DFT results

Task: estimate the r2SCAN result for tetragonal ZnAuAgCl4 (I-4, no. 82).
Answer: volume 25.2 Å³ per atom

Task: estimate the MS0 result for MgZr2Rh (P4mm) (at 3 GPa).
Answer: volume 19.0 Å³ per atom